Computed values

crystal; symmetry; functional; result
monoclinic Ba2CaWO6 (barium calcium tungstate); C2/m; DFT (r2SCAN); "quadrupole coupling size (Ca) 0.234 MHz; highest NQR line (Ca) 0.046 MHz; field gradient Vzz (W) 0.68 ×10²¹ V/m²; field gradient's asymmetry (W) 0.44"
CaCuCrSe3; P21/m; DFT (r2SCAN); "quadrupole coupling size (Cu) 5.36 MHz; highest NQR line (Cu) 2.97 MHz; field gradient Vzz (Cr) -1.41 ×10²¹ V/m²; field gradient's asymmetry (Cr) 0.67; quadrupole coupling size (Cr) 5.13 MHz; highest NQR line (Cr) 2.75 MHz"
CsBaMnO4; Pnma; r2SCAN+U; "quadrupole coupling size (Ba) 69.1 MHz; highest NQR line (Ba) 35.1 MHz; field gradient Vzz (Mn) 0.60 ×10²¹ V/m²; field gradient's asymmetry (Mn) 0.46; quadrupole coupling size (Mn) 4.81 MHz; highest NQR line (Mn) 1.39 MHz"
monoclinic Ba2GeBiAs; P2_1/m; r2SCAN+rVV10; "quadrupole coupling size (Bi) 636 MHz; highest NQR line (Bi) 96.9 MHz; field gradient Vzz (As) 16.3 ×10²¹ V/m²; field gradient's asymmetry (As) 0.24; quadrupole coupling size (As) 123 MHz; highest NQR line (As) 61.9 MHz"
orthorhombic Ta2IrB2; Immm; DFT (r2SCAN); "quadrupole coupling size (B) 0.336 MHz; highest NQR line (B) 0.170 MHz"
trigonal BaAlNpO6; P312; DFT (r2SCAN); "quadrupole coupling size (O) 1.62 MHz; highest NQR line (O) 0.482 MHz"
Hf2TiNbN; P4/mmm; DFT (r2SCAN); "quadrupole coupling size (Ti) 48.8 MHz; highest NQR line (Ti) 10.5 MHz; field gradient Vzz (Nb) 1.68 ×10²¹ V/m²; field gradient's asymmetry (Nb) 0.00; quadrupole coupling size (Nb) 13.0 MHz; highest NQR line (Nb) 2.17 MHz"
K2Be2F7; C2/m; DFT (r2SCAN); "quadrupole coupling size (Be) 0.447 MHz; highest NQR line (Be) 0.232 MHz"
monoclinic C15H21BrO; P2_1; r2SCAN+rVV10; "quadrupole coupling size (Br) 494 MHz; highest NQR line (Br) 247 MHz"
tetragonal TiNb2Ga; P4/mmm; DFT (r2SCAN); "quadrupole coupling size (Nb) 31.0 MHz; highest NQR line (Nb) 4.95 MHz; field gradient Vzz (Ga) -2.39 ×10²¹ V/m²; field gradient's asymmetry (Ga) 0.00; quadrupole coupling size (Ga) 9.87 MHz; highest NQR line (Ga) 4.93 MHz"
orthorhombic TiMnP; Pnma; DFT (r2SCAN); "quadrupole coupling size (Mn) 14.1 MHz; highest NQR line (Mn) 3.92 MHz; field gradient Vzz (P) -1.08 ×10²¹ V/m²; field gradient's asymmetry (P) 0.29"
rhombohedral KTl2BiCl6; R3; r2SCAN+rVV10; "quadrupole coupling size (Bi) 9.37 MHz; highest NQR line (Bi) 1.56 MHz"
monoclinic Ga2TeSeS; Cc; r2SCAN+rVV10; "quadrupole coupling size (S) 24.0 MHz; highest NQR line (S) 12.7 MHz"
BaLa2Se4; Cmcm; r2SCAN+rVV10; "quadrupole coupling size (La) 31.3 MHz; highest NQR line (La) 6.53 MHz"
triclinic Cd(PF6)Cl; P1; r2SCAN+rVV10; "quadrupole coupling size (Cl) 36.0 MHz; highest NQR line (Cl) 18.5 MHz"
tetragonal Ti3Mn2Co; P4/mmm; DFT (r2SCAN); "quadrupole coupling size (Co) 24.1 MHz; highest NQR line (Co) 5.17 MHz"